## TaPbSe2 (P-6m2, hexagonal)
r²SCAN results
ΔHf: -0.77 eV atom⁻¹

## YGeAsO6 (P312, trigonal)
HSE06 results
ΔHf: -2.20 eV atom⁻¹

## P2TeO7 (P2_1/c, monoclinic)
r2SCAN+rVV10 results
ΔHf: -1.93 eV atom⁻¹
experimental value: P2TeO7 (phase not stated): formation enthalpy -1925.9 kJ/mol (298 K)

## RbBrF2 (R-3m)
r2SCAN+rVV10 results
ΔHf: -1.90 eV atom⁻¹

## AlZn (P-6m2, hexagonal)
GGA-PBEsol results
ΔHf: 0.04 eV atom⁻¹

## Ir2Mg2Sr (I4/mmm, tetragonal)
r²SCAN results
ΔHf: -0.29 eV atom⁻¹

## SnNb4HfC4 (R-3m, rhombohedral)
r²SCAN results
ΔHf: -0.70 eV atom⁻¹

## Li3PO2S2 (P2_1, monoclinic)
r2SCAN+rVV10 results
ΔHf: -1.81 eV atom⁻¹

## ZnCu2SiS4 (Pmn2_1, orthorhombic)
HSE06 results
ΔHf: -0.70 eV atom⁻¹

## L12 Pd3La
r²SCAN results
ΔHf: -0.82 eV atom⁻¹

## AlKAs2O7 (P-1, triclinic)
r2SCAN+rVV10 results
ΔHf: -2.02 eV atom⁻¹

## Cu3Te2Se (Cmcm, orthorhombic)
r2SCAN+rVV10 results
ΔHf: -0.07 eV atom⁻¹

## In3Pt4Pd2Y3 (I4/mmm, tetragonal)
r²SCAN results
ΔHf: -0.96 eV atom⁻¹

## Cu3NbSe2S2 (Cmm2)
HSE06 results
ΔHf: -0.71 eV atom⁻¹

## CuZr3Te6 (P-31m), no spin
r²SCAN results
ΔHf: -0.90 eV atom⁻¹

## Zr4Al3 (P6/mmm)
r²SCAN results
ΔHf: -0.51 eV atom⁻¹

## CoLi2F5 (C2/m, monoclinic)
r2SCAN+U results
ΔHf: -2.66 eV atom⁻¹

## AuMgAgO4 (Imma, orthorhombic)
r²SCAN results
ΔHf: -0.85 eV atom⁻¹

## Bi4Y3Sr (Pm-3m, cubic)
r²SCAN results
ΔHf: -1.02 eV atom⁻¹

## CuBiO2 (P2_1/m, monoclinic)
GGA-PBEsol results
ΔHf: -0.91 eV atom⁻¹

## LiGaSi2N4 (Pc)
r2SCAN+rVV10 results
ΔHf: -1.21 eV atom⁻¹

## SrCaPb2S4 (P21/m)
r²SCAN results
ΔHf: -1.55 eV atom⁻¹

## BiO (R-3m, rhombohedral)
r2SCAN+rVV10 results
ΔHf: -0.93 eV atom⁻¹
experimental value: BiO (phase not stated): formation enthalpy -49.9 kcal/mol, or -1.08 eV/atom (298 K)

## Mg2Al2Se5 (P-3m1)
rev-vdW-DF2 results
ΔHf: -1.05 eV atom⁻¹